Computed values

Q: What does DFT-r2SCAN give for tetragonal InZnAgTi in No. 99?
A: The formation energy from the elements is -0.14 eV/atom.

Task: estimate the r2SCAN+U+rVV10 result for MnPuCl6 in C2/m.
Answer: formation energy from the elements -1.87 eV/atom

Q: What does r2SCAN+rVV10 give for orthorhombic Ce2KS4 in No. 62?
A: The formation energy from the elements is -2.10 eV/atom.

Task: estimate the DFT-r2SCAN result for tetragonal InAu4MgY2 in No. 123.
Answer: formation energy from the elements -0.80 eV/atom

Task: estimate the r2SCAN+rVV10 result for LuBr2Cl in C2/m.
Answer: formation energy from the elements -2.24 eV/atom

Q: What does DFT-r2SCAN give for B19 PtNb?
A: The formation energy from the elements is -0.69 eV/atom.

Task: estimate the DFT-r2SCAN result for monoclinic Cd7H2P4O22Se2 in No. 14.
Answer: formation energy from the elements -1.75 eV/atom

Q: What does DFT-r2SCAN give for rhombohedral WTa12 in No. 166?
A: The formation energy from the elements is 0.07 eV/atom.

Task: estimate the DFT-r2SCAN result for BaYbIr2N2 in P-4m2.
Answer: formation energy from the elements -0.82 eV/atom

Task: estimate the DFT-r2SCAN result for CuZnSi4O10 in P4/ncc.
Answer: formation energy from the elements -2.50 eV/atom

Task: estimate the DFT-r2SCAN result for ScZr8 in I4/mmm.
Answer: formation energy from the elements 0.07 eV/atom

Q: What does r2SCAN+U give for monoclinic RhCoBi2O6 in No. 14?
A: The formation energy from the elements is -1.23 eV/atom.

Q: What does r2SCAN+rVV10 give for monoclinic C12H8Br2N2O2 in No. 14?
A: The formation energy from the elements is 0.05 eV/atom.

Q: What does DFT-r2SCAN give for tetragonal NbTaTiHf in No. 99?
A: The formation energy from the elements is 0.06 eV/atom.

Q: What does r2SCAN+rVV10 give for orthorhombic NiK2Sb2 in No. 63?
A: The formation energy from the elements is -0.42 eV/atom.

Task: estimate the DFT-r2SCAN result for La2SeF4 in R-3m.
Answer: formation energy from the elements -4.03 eV/atom

Task: estimate the r2SCAN+U result for monoclinic MoS3O9 in No. 9.
Answer: formation energy from the elements -1.39 eV/atom

Task: estimate the r2SCAN+rVV10 result for monoclinic Ga2Mg3Br8 in No. 12.
Answer: formation energy from the elements -1.29 eV/atom

Q: What does r2SCAN+rVV10 give for orthorhombic ZrSeS in No. 31?
A: The formation energy from the elements is -1.67 eV/atom.

Q: What does DFT-r2SCAN give for Mg2Hg2RuO6 in C2/m?
A: The formation energy from the elements is -1.51 eV/atom.

Task: estimate the r2SCAN+rVV10 result for monoclinic AlAsBr6 in No. 12.
Answer: formation energy from the elements -0.86 eV/atom

Q: What does DFT-r2SCAN give for orthorhombic MgLa2Si3 in No. 69?
A: The formation energy from the elements is -0.62 eV/atom.

Task: estimate the r2SCAN+U result for SrNi(PO4)2 in C2/m.
Answer: formation energy from the elements -2.27 eV/atom

Task: estimate the DFT-r2SCAN result for orthorhombic Zn8Au2Ag in No. 71.
Answer: formation energy from the elements -0.11 eV/atom

Q: What does r2SCAN+rVV10 give for rhombohedral PrBr2 in No. 160?
A: The formation energy from the elements is -1.98 eV/atom.

Task: estimate the DFT-r2SCAN result for Ca2PuIr2 in Immm.
Answer: formation energy from the elements -0.55 eV/atom

Q: What does DFT-r2SCAN give for tetragonal AgPd2Ta in No. 123?
A: The formation energy from the elements is -0.25 eV/atom.

Q: What does DFT-r2SCAN give for tetragonal PdRhSrGe2 in No. 129?
A: The formation energy from the elements is -0.76 eV/atom.

Task: estimate the r2SCAN+rVV10 result for monoclinic Ag2CsBrCl2 in No. 11.
Answer: formation energy from the elements -1.13 eV/atom

Task: estimate the DFT-r2SCAN result for Zr6RuAs2 in P-62m.
Answer: formation energy from the elements -0.82 eV/atom

Q: What does DFT-r2SCAN give for monoclinic NiNbB in No. 12?
A: The formation energy from the elements is -0.60 eV/atom.

Q: What does DFT-r2SCAN give for triclinic MoW in No. 2?
A: The formation energy from the elements is 0.00 eV/atom.